DFT results

Task: estimate the r²SCAN result for Ru3Al2 (I4/mmm).
Answer: mass per unit volume 8.90 g/cm³, energy above the convex hull of competing phases 39 meV/atom, crystal binding energy relative to isolated atoms 5.75 eV/atom and DOS at the Fermi level 0.56 per eV per atom

Task: estimate the r²SCAN result for Co$_7$Mn$_3$Si$_2$ (Immm).
Answer: mass per unit volume 7.86 g/cm³, energy above the convex hull of competing phases 29 meV/atom, crystal binding energy relative to isolated atoms 4.68 eV/atom and DOS at the Fermi level 0.26 per eV per atom

Q: What does r²SCAN give for BGeLi$_3$O$_5$ (Pna2$_1$)?
A: The mass per unit volume is 3.42 g/cm³, the energy above the convex hull of competing phases is 47 meV/atom and the crystal binding energy relative to isolated atoms is 5.16 eV/atom.

Task: estimate the r²SCAN result for N$_5$Tl$_2$Zr$_6$ (P$\bar{3}$m1).
Answer: mass per unit volume 8.78 g/cm³, energy above the convex hull of competing phases 150 meV/atom, crystal binding energy relative to isolated atoms 6.18 eV/atom and DOS at the Fermi level 0.40 per eV per atom